Te3Se5 [Pm-3m] / DFT-PBEsol / bulk modulus: 71 GPa
ordered Sn0.5Ge0.5O2 [P2/c], neutral oxygen vacancy defect (Vac_O) (next to 1 Ge and 2 Sn), 24-atom host supercell / DFT-r2SCAN / mean outward shift of the defect site's first shell of neighbours: -0.038 Å / largest shift of a host atom: 0.231 Å
GaAl4P4As [Cm], sulfur at the phosphorus position (S_P) (site 2 of 4), 1 in every 12 substituted / DFT (LDA) (remark: doubtful: it includes the strain energy of another functional's geometry) / substitution energy: 0.03 eV
SrPd2PAs [P4mm] / DFT-PBE / bulk modulus: 71 GPa
MoSSe [P63mc], nanosheet, 3-layer-thick film / PBE+D3(BJ) (remark: doubtful) / electron affinity: 3.59 eV
titanium nitride [P63/mmc] / DFT-r2SCAN / density of states within about 0.2 eV of the Fermi level: 0.353 states/eV per atom / mean Fermi velocity: 4.915 10⁵ m/s
Hf2ZrS3Se3 [P3m1], Sb substituting for Se (site 3 of 3), 1 in 12 / DFT (LDA) (remark: doubtful: the moment doesn't fit the electron count, so bands are partly filled on this k-mesh) / net spin moment of the cell: 0.555 μB / largest spin moment on one atom: 0.103 μB
nickel monoaluminide, (110) surface slab, t ≈ 12 Å, outermost Al atoms replaced with Pt / DFT-r2SCAN / density of states within about 0.2 eV of the Fermi level: 0.581 states/eV per atom
PtSn4 [Ccce], (001) face, 13.1 Å thick / DFT-PBE / mean distance to the nearest neighbour: 2.735 Å / distance between the film's outermost nuclei: 11.82 Å / shortest distance between two atoms: 2.669 Å
Bi2Sb2Te3Se3, nanosheet / LDA+SOC / electron affinity: 5.33 eV
MgCdZn2O4 [Amm2], tin at the cadmium position (Sn_Cd), 1 in every 4 substituted / DFT-r2SCAN / lattice constant a: 3.299 Å / lattice constant b: 7.798 Å / lattice constant c: 8.264 Å / mean distance from the doped site to its 4 nearest neighbours: 2.277 Å / change in volume per atom: -1.511 %
Cs2KRbS6 [Cm], (010) face, 11.4 Å thick / HSE06@PBE / electron affinity: 2.61 eV